Calculated properties

## Li3As (lithium arsenide) [Fm-3m]
r²SCAN results
softest optical mode frequency at q = 0 (negative if unstable): 181.9 cm-1